First-principles data

TaCoNiAl (F-43m), (110) surface, 4.2 Å film | HISS | theoretical band gap 0.00 eV
TiSn2Pt2Se10 (C2/m), sheet, 1 layer | rev-vdW-DF2 | ionization energy 5.64 eV
Ca2MnSnSe4 (P2/m) | PBEsol | highest spin moment of any atom 4.459 μB
MgHf3Pd4 (P4/mmm) | r2SCAN+rVV10 | mean density of states in a window of roughly ±0.4 eV centred on EF 0.742 states/eV per atom
ordered In0.5Al0.5Sb(11-20) surface (No. 160), 11.2 Å thick | r2SCAN+rVV10 (remark: doubtful: it includes the strain energy of another functional's geometry) | surface energy γ 0.62 J/m²
TiO2-II (No. 60), Gd(Ti) defect, site fraction 1/8 | HSE06 (remark: doubtful: it includes the strain energy of another functional's geometry) | ΔE_sub 2.94 eV
L12 TiPt3 (Pm-3m), Sc substituting for Pt, 1 in 24 | r²SCAN | mean density of states in a window of roughly ±0.4 eV centred on EF 0.689 states/eV per atom
ordered Al1.5Ga0.5Te5 (No. 8) | r2SCAN+rVV10 (remark: doubtful) | directionally averaged hole effective mass (harmonic mean) 0.489 m_e